Calculated properties

monoclinic HfO2, Au_i, N↑ − N↓ equivalent to 1 μB at q = 0 and 0 μB at q = -1 by hybrid DFT (HSE06) (remark: one charge is never the lowest (negative U); one vibration describes it poorly; the host also self-traps holes; such barriers missed their lab check, and real ones can be far lower) => classical hole capture barrier at charge -1 from the configuration coordinate diagram 2.05 eV, Marcus barrier for hole capture in charge state -1 0.84 eV